First-principles data

PET-MAD corrected by r2SCAN, by classical dynamics at 300 K run on orthorhombic B₅O₃N₃ (Ama2), temperature: 1600 finished: αL(300 K) from MD with a DFT-corrected MLIP = 22.5 ×10⁻⁶ K⁻¹